Rb2NaFeO3 (Cmme) by r²SCAN+U → magnetic moment per atom 0.0 μB per atom
Ba3YB24 (P4/mmm) by r²SCAN → barium 5p occupation number per atom 5.9, barium 5p band centre (filled states only, Fermi level at zero) -12.82 eV, yttrium 4d occupation number per atom 1.5, yttrium 4d band centre (filled states only, Fermi level at zero) -4.24 eV, boron 2p occupation number per atom 2.5, boron 2p band centre (filled states only, Fermi level at zero) -5.00 eV
Sn2O(CO3) (P2_12_12_1) by r²SCAN shifted to the HSE06 gap → refractive index n_a at 589 nm 2.13, n (E ∥ b, λ = 589 nm) 2.14, real part of the refractive index for E ∥ c at 589 nm 1.98
RbTi5Se8 (C2/m) by r²SCAN → relative change in magnetic moment per unit volumetric strain, (dM/M)/(dV/V) 1.40, bulk modulus (K) 50.0 GPa